Computed values

* PdAu2Zn in P4/mmm: DFT-r2SCAN magnitude of the Au quadrupole coupling constant 180 MHz, highest ν<sub>NQR</sub>(Au) 94.1 MHz
* monoclinic Tl<sub>3</sub>Bi<sub>2</sub>SbTe<sub>6</sub> in C2/m: r²SCAN+rVV10 magnitude of the Sb quadrupole coupling constant 7.61 MHz, highest ν<sub>NQR</sub>(Sb) 2.23 MHz
* rhombohedral Ca<sub>2</sub>Ir<sub>3</sub>O<sub>8</sub> in R-3m: DFT-r2SCAN magnitude of the Ir quadrupole coupling constant 274 MHz, highest ν<sub>NQR</sub>(Ir) 137 MHz
* monoclinic NiIrS<sub>4</sub> in P2<sub>1</sub>/c: DFT-r2SCAN magnitude of the Ir quadrupole coupling constant 123 MHz, highest ν<sub>NQR</sub>(Ir) 70.6 MHz
* tetragonal Sc<sub>2</sub>Mg<sub>3</sub>Ag<sub>2</sub>Au in P-4m2: DFT-r2SCAN magnitude of the Au quadrupole coupling constant 40.4 MHz, highest ν<sub>NQR</sub>(Au) 20.2 MHz
* monoclinic Pb<sub>2</sub>CdOsO<sub>6</sub> in P2<sub>1</sub>/c: DFT-r2SCAN magnitude of the Os quadrupole coupling constant 71.5 MHz, highest ν<sub>NQR</sub>(Os) 39.9 MHz
* orthorhombic CoAuSnSe<sub>3</sub> in Cmcm: DFT-r2SCAN magnitude of the Au quadrupole coupling constant 430 MHz, highest ν<sub>NQR</sub>(Au) 215 MHz
* LaIrGa in P63/mmc: DFT-r2SCAN magnitude of the Ir quadrupole coupling constant 626 MHz, highest ν<sub>NQR</sub>(Ir) 313 MHz
* monoclinic CuHgPuO<sub>5</sub> in C2/c: r²SCAN+U magnitude of the Hg quadrupole coupling constant 551 MHz, highest ν<sub>NQR</sub>(Hg) 284 MHz
* Rb2AuBrF8 in Immm: DFT-r2SCAN magnitude of the Au quadrupole coupling constant 246 MHz, highest ν<sub>NQR</sub>(Au) 124 MHz
* BaIr2Ga2 in Fddd: DFT-r2SCAN magnitude of the Ir quadrupole coupling constant 614 MHz, highest ν<sub>NQR</sub>(Ir) 307 MHz
* orthorhombic LiHgBr<sub>3</sub> in Cmc2<sub>1</sub>: r²SCAN+rVV10 magnitude of the Hg quadrupole coupling constant 212 MHz, highest ν<sub>NQR</sub>(Hg) 106 MHz